AlB7N8 (P3m1), (0001) biaxial strain, ε = -1% / HSE06 hybrid DFT / calculated E_g: 4.42 eV
HfSn3O8 (C2/m) / HSE06 hybrid DFT / calculated direct band gap: 3.757 eV
MgTiRhIn (F-43m) / DFT-LDA (remark: doubtful) / ε(0): 41.4
Pt4CuAl3 (P4/mmm) / HSE12s / density of states N(E) averaged over approximately E_F ± 0.2 eV: 0.199 states/eV per atom
MoCu2 (I4/mmm) / DFT-LDA / density of states N(E) averaged over approximately E_F ± 0.2 eV: 0.625 states/eV per atom / average Fermi velocity: 5.347 10⁵ m/s
ordered ZnS0.25Te0.75 (R3m) / HSE06 hybrid DFT / formation energy from the elements: -0.65 eV per atom
TaNbAsP (Pmm2) / DFT-LDA (remark: doubtful: it includes the strain energy of another functional's geometry) / formation energy from the elements: -0.87 eV per atom
NiZnAl (P42/mmc) / r2SCAN meta-GGA / ρ(300 K): 6.1 uOhm cm